InGaZnO4 (amorphous, quench rate = 270 K/ps), Zn atom (bonded to 4 O at 1.91 to 2.03 Å), melt-quench model no. 2, without defects; HSE06 on r2SCAN geometries (remark: such values missed their lab check; a learned potential made the glass); ⁶⁷Zn NMR quadrupolar coupling parameter C_Q 16.6 MHz